Calculated properties

AlMn3 (Fm-3m), (110)-oriented surface, 8.1 Å film
functional: LDA
remark: not the ground state; doubtful: it includes the strain energy of another functional's geometry
E_surf: 2.75 J m-2

SSeSn2 (R-3m), (11-20)-oriented surface, 8.4 Å film
functional: PBE
E_surf: 0.13 J m-2

Al2Pt (I4/mcm), (100)-oriented surface, 9.1 Å film
functional: PET-MAD-S 1.6 (machine-learned potential)
E_surf: 1.65 J m-2

Al4TaTi (Amm2), (010)-oriented surface, 7.8 Å film
functional: PET-OMat-S (machine-learned potential)
E_surf: 1.75 J m-2

CoFe3 (Cmmm), (010)-oriented surface, 4.0 Å film
functional: PBEsol
E_surf: 2.69 J m-2

NbO4W (Cmmm), (010)-oriented surface, 14.1 Å film
functional: PBEsol
E_surf: 1.20 J m-2

zinc-blende TeZn, (110)-oriented surface, 4.4 Å film
functional: SevenNet-l3i5 (machine-learned potential)
E_surf: 0.17 J m-2
experimental value: surface energy 0.56 J/m² ((110) face, fracture energy, fracture experiments)

perovskite O3SnSr (Pnma), (100)-oriented surface, 11.6 Å film
functional: PBEsol
remark: doubtful: it includes the strain energy of another functional's geometry
E_surf: 1.33 J m-2

Co (Fm-3m), (111)-oriented surface, 6.1 Å film
functional: PBE
E_surf: 2.12 J m-2
experimental value: Co (Fm-3m): mean surface energy 2.282 J/m² (high temperature, near melting point)

CdHgTe2 (P3m1), (11-20) surface, 7.0 Å film
functional: PW91
remark: doubtful: it includes the strain energy of another functional's geometry
E_surf: 0.14 J m-2

Al2GeSiY2 (Amm2), (010)-oriented surface, 6.0 Å film
functional: PBE
remark: doubtful: it includes the strain energy of another functional's geometry
E_surf: 1.28 J m-2

Al2GaP3 (Imm2), (010)-oriented surface, 17.4 Å film
functional: PBEsol
E_surf: 1.03 J m-2

Ag2Pd (C2/m), (100)-oriented surface, 16.9 Å film
functional: PBEsol
E_surf: 1.55 J m-2

C2TaTi (R-3m), (10-10)-oriented surface, 4.5 Å film
functional: PBEsol
E_surf: 4.43 J m-2

rutile IrO2, (001)-oriented surface, 4.7 Å film
functional: PBE
remark: doubtful: it includes the strain energy of another functional's geometry
E_surf: 2.57 J m-2

Ni2B (I4/mcm), (101) surface, 4.8 Å film
functional: PBE
remark: doubtful: it includes the strain energy of another functional's geometry
E_surf: 2.20 J m-2

TiO2(B) (C2/m), (100) surface, 17.6 Å film
functional: LDA+U
remark: doubtful: it includes the strain energy of another functional's geometry
E_surf: 1.12 J m-2
experimental value: TiO2 (rutile, P42/mnm): mean surface energy 2.2 J/m² (calorimetry)

B2CoFe (Pmc21), (010)-oriented surface, 7.8 Å film
functional: PBEsol
E_surf: 3.49 J m-2

As2W (C2/m), (100)-oriented surface, 8.0 Å film
functional: r2SCAN
remark: doubtful: it includes the strain energy of another functional's geometry
E_surf: 1.26 J m-2

CoGe (Pm-3m), (110)-oriented surface, 10.2 Å film
functional: PBEsol
E_surf: 0.80 J m-2

Pd4Se (P-421c), (001)-oriented surface, 8.5 Å film
functional: PBEsol
E_surf: 1.42 J m-2

wilkmanite (Ni3Se4) (C2/m), (110)-oriented surface, 10.4 Å film
functional: MACE-MPA-0 (machine-learned potential)
E_surf: 0.43 J m-2

h-MgO (P63/mmc), (10-10) surface, 15.1 Å film
functional: LDA
remark: doubtful: it includes the strain energy of another functional's geometry
E_surf: 1.34 J m-2
experimental value: MgO (Fm-3m): surface energy 1.2 J/m² (single crystal, solid-vapour)

alpha-GeTe, (11-20)-oriented surface, 8.4 Å film
functional: LDA
E_surf: 0.42 J m-2